{"formula": "La2AlSe5", "sg": "P1", "xc": "r²SCAN+rVV10", "volumetric mass density [g/cm³]": 5.63, "energy above the convex hull of competing phases [meV atom⁻¹]": 70, "atomisation energy per atom [eV/atom]": 4.97}
{"formula": "Bi2GeS5", "sg": "Pbca", "xc": "r²SCAN+rVV10", "net spin moment [μ_B/atom]": 0.0}